Simulation summary

* lanthanum gallate (LaGaO3) in No. 140, n-type carriers: r2SCAN+SOC highest power factor over relaxation time (with a coefficient of at least 100 microvolt per K, 600 K) 11 ×10¹⁰ W/(m K² s)
* Ag2SnGeS4 in Pmn21: DFT-r2SCAN band edge's slope at 300 K (valence edge at a fixed lattice) 0.33 meV/K, band edge's zero point shift (valence edge at a fixed lattice) 54 meV, band edge's shift at 300 K (valence edge at a fixed lattice) 131 meV
* Al22Mg7O40 in No. 8: DFT-r2SCAN elastic constant (C46) -47.0 GPa
* GaCaSrGeN in No. 11, holes: r2SCAN+SOC (remark: The undoped crystal's own electrons and holes change the coefficient by 10 μV/K or more up to 10¹⁸ per cm³ at 300 K, up to 10¹⁹ at 600 K and up to 10²⁰ at 900 K, and the second set's often at heavier doping and lower temperature too. Those values hang on the gap, and on giving electrons and holes the same relaxation time. r2SCAN usually makes a gap too narrow. HSE06 gives these bands a gap of 0.49 eV) Seebeck coefficient at 900 K (doping 1e+18 per cm³) 106 μV/K, Seebeck coefficient at 900 K (doping 1e+19 per cm³) 126 μV/K, Seebeck coefficient at 900 K (doping 1e+20 per cm³) 166 μV/K, Seebeck coefficient at 900 K (doping 1e+21 per cm³) 55 μV/K
* InZnAgTe3 in No. 8, holes: HSE06+SOC Seebeck coefficient at 600 K (doping 1e+18 per cm³) 526 μV/K, Seebeck coefficient at 600 K (doping 1e+19 per cm³) 333 μV/K, Seebeck coefficient at 600 K (doping 1e+20 per cm³) 172 μV/K, Seebeck coefficient at 600 K (doping 1e+21 per cm³) 53 μV/K
* Fe2CuCaBa2F14 in No. 15: r2SCAN+U formation energy -3.28 eV/atom
* YCuMnTe3 in Cmcm, at 300 K: r2SCAN+rVV10 median speed (heat carriers along the best direction) 1.7 km/s, median lifetime (heat carriers along the best direction) 11 ps
* IrCs2Te3O12 in No. 12: DFT-r2SCAN rms displacement along one axis at 298 K (Cs) 0.119 Å, rms displacement along one axis at 298 K (Ir) 0.053 Å, rms displacement along one axis at 298 K (Te) 0.054 Å, rms displacement along one axis at 298 K (O) 0.093 Å
* LaBaON in No. 29, at 600 kelvin: DFT-r2SCAN frequency below which heat is carried in 100 nm grains (50%) 59 cm-1, frequency below which heat is carried in 100 nm grains (90%) 126 cm-1
* PdCs2As2 in No. 63, at 300 kelvin: r2SCAN+rVV10 lattice thermal conductivity 0.70 W/(m K), isotopically pure lattice thermal conductivity 0.71 W/(m K), lattice thermal conductivity in 100 nm grains 0.60 W/(m K), lattice thermal diffusivity 0.58 mm²/s, isochoric heat capacity 1.21 MJ/(m³ K), heat capacity weighted anharmonic linewidth percent of frequency 3.1
* InAgSeS in No. 24: r2SCAN+SOC (remark: The undoped crystal's own electrons and holes change the coefficient by 10 μV/K or more up to 10¹⁸ per cm³ at 600 K and up to 10¹⁹ at 900 K, and the second set's often at heavier doping and lower temperature too. Those values, of which some even have their sign reversed, hang on the gap, and on giving electrons and holes the same relaxation time. r2SCAN usually makes a gap too narrow. HSE06 gives these bands a gap of 1.23 eV) undoped conductivity over relaxation time (a, 600 K) 0.0077 ×10¹⁸ per Ω m s, undoped conductivity over relaxation time (a, 900 K) 0.13 ×10¹⁸ per Ω m s, undoped conductivity over relaxation time (b, 600 K) 0.0067 ×10¹⁸ per Ω m s, undoped conductivity over relaxation time (b, 900 K) 0.11 ×10¹⁸ per Ω m s, undoped conductivity over relaxation time (c, 600 K) 0.0081 ×10¹⁸ per Ω m s, undoped conductivity over relaxation time (c, 900 K) 0.13 ×10¹⁸ per Ω m s
* SnZrTe4 in No. 36: r2SCAN+SOC (remark: The undoped crystal's own electrons and holes change the coefficient by 10 μV/K or more up to 10¹⁹ per cm³ at 600 K and up to 10²⁰ at 900 K, and the second set's often at heavier doping and lower temperature too. Those values hang on the gap, and on giving electrons and holes the same relaxation time. r2SCAN usually makes a gap too narrow. HSE06 gives these bands a gap of 0.50 eV) undoped Seebeck coefficient (a, 300 K) -158 μV/K, undoped Seebeck coefficient (a, 600 K) -134 μV/K, undoped Seebeck coefficient (a, 900 K) -78 μV/K, undoped Seebeck coefficient (b, 300 K) -107 μV/K, undoped Seebeck coefficient (b, 600 K) -18 μV/K, undoped Seebeck coefficient (b, 900 K) 24 μV/K